Simulation summary

The recoil ejection of SiF2 from the surface of α-quartz SiO2(0001) with 9.7 geminal silanols per nm², then modified (OH replaced by F: 6.3 per nm²) (kick along the outward normal to the group SiF2 as a whole, which has 2 Si-O bonds to the surface and whose Si lies 1.28 Å below the highest atom, 1.44 nm² cell at 0 K) was studied in r2SCAN, where its mean length of its Si-O bonds to the surface (before the kick) equals 1.60 Å, its mean Si-F bond length within the group (before the kick) equals 1.58 Å, its total Bader charge of the group (before the kick) equals 1.61 e, its Bader charge of the kicked Si (before the kick) equals 3.26 e and its mean Bader charge of the O bonded to it (before the kick) equals -1.61 e.